r²SCAN gives orthorhombic ZnIr3Sm3 (Cmcm) (remark: 4f moments left out) a net magnetization of 0.00 μB/atom.

r²SCAN predicts that Ga8Te (I4/mmm) has a net magnetization of 0.00 μB/atom.

r²SCAN+rVV10 gives monoclinic Al3BN4 (Cm) a net magnetization of 0.00 μB/atom.

revTPSS predicts that tetragonal Ir2SrSi2 (I4/mmm) has a net magnetization of 0.00 μB/atom.

r²SCAN gives monoclinic Sc5SbTe5 (C2/m) a net magnetization of 0.00 μB/atom.

r²SCAN+rVV10 predicts that triclinic PdYF6 (P-1) has a net magnetization of 0.00 μB/atom.

r²SCAN predicts that monoclinic Ti3Sc2Ge4 (P2_1/c) has a net magnetization of 0.18 μB/atom.

r²SCAN gives LaMgB5O10 (P21/c) a net magnetization of 0.00 μB/atom.

r²SCAN gives orthorhombic AuPd8Te2 (Pnma) a net magnetization of 0.00 μB/atom.

r²SCAN gives monoclinic NiY2Ge (P2_1/m) a net magnetization of 0.00 μB/atom.

r²SCAN predicts that orthorhombic Nb2SrKO6F (Ima2) has a net magnetization of 0.00 μB/atom.

r²SCAN predicts that CaFe2Si2 (I4/mmm) has a net magnetization of 0.00 μB/atom.

r²SCAN+rVV10 predicts that monoclinic Sn5Te6 (C2/m) has a net magnetization of 0.00 μB/atom.

r²SCAN gives hexagonal Y3GeN2 (P6_3/mmc) a net magnetization of 0.00 μB/atom.

r²SCAN predicts that orthorhombic Al4SiC4 (Pnma) has a net magnetization of 0.00 μB/atom.

r²SCAN predicts that hexagonal HfSc2N (P6_3/mmc) has a net magnetization of 0.00 μB/atom.

r²SCAN+rVV10 predicts that K2CuAs (Cmcm) has a net magnetization of 0.00 μB/atom.

r²SCAN+rVV10 predicts that orthorhombic AuSc3O (Imma) has a net magnetization of 0.00 μB/atom.

r²SCAN+rVV10 gives hexagonal Ga4Zr5 (P6_3/mcm) (remark: the magnetic order is undecided) a net magnetization of 0.05 μB/atom.

revTPSS predicts that orthorhombic Ti3CN2 (Immm) has a net magnetization of 0.00 μB/atom.

r²SCAN predicts that tetragonal Ga2Si (I4_1/amd) has a net magnetization of 0.00 μB/atom.

r²SCAN gives hexagonal Ni6DySi4 (P-6m2) (remark: 4f moments left out) a net magnetization of 0.00 μB/atom.

r²SCAN predicts that orthorhombic ZnTeO3 (Pbca) has a net magnetization of 0.00 μB/atom.

r²SCAN predicts that η-Ni3Ti has a net magnetization of 0.00 μB/atom.

r²SCAN+rVV10 gives rhombohedral ordered Sn0.125Ge0.875Te (R3m) a net magnetization of 0.00 μB/atom.

rev-vdW-DF2 predicts that AgBiTe2 (R-3m) has a net magnetization of 0.00 μB/atom.

r²SCAN gives tetragonal ZnAuNb3 (I4mm) a net magnetization of 0.00 μB/atom.

GGA-PBEsol gives Ta5W11 (Pm) a net magnetization of 0.00 μB/atom.

r²SCAN predicts that orthorhombic PtFe5 (Cmmm) has a net magnetization of 2.44 μB/atom.

r²SCAN gives hexagonal Al4Sc5 (P6_3/mcm) (remark: the magnetic order is undecided) a net magnetization of 0.08 μB/atom.

r²SCAN+rVV10 gives orthorhombic Bi3HgCs (Cmcm) a net magnetization of 0.00 μB/atom.

r²SCAN predicts that Ba4P2O (P21/c) has a net magnetization of 0.00 μB/atom.